O-precovered Ru(0001) (0.25 ML, hcp sites, 2×2), surface Ru atom (bonded to 9 Ru, and to I of the adsorbate; 1.2 Å below the adsorbate-free surface's top heavy atom) beside intact adsorbed HI, θ = 0.99 nm⁻² / r2SCAN on r2SCAN+rVV10 geometries (remark: at best metastable, as a reacted form is lower) / Bader effective charge of ruthenium in the ground state -0.02 e / q$_{Bader}$(Ru) with the core hole (hole charge included) -0.30 e